First-principles data

Compound; Symmetry; System; Theory; Result
MgTiTa2O8 (magnesium titanium tantalum oxide); C2; aluminum-for-titanium substitution (AlTi), 1 in every 4 substituted; r²SCAN; "net spin moment of the cell 1 μB; largest spin moment on one atom 0.195 μB"
Hf2CN; P4/nmm; -; HSE06; calculated band gap 0.00 eV
Sr-Sc-Ag compound SrScAg2; P4/mmm; magnesium-for-silver substitution (MgAg), 1 in every 16 substituted; MACE-MPA-0 (machine-learned potential); substitution energy 0.61 eV
CeFeGe3 (cerium iron germanide); Fmm2; -; PBEsol; volume 17.6 Å³ per atom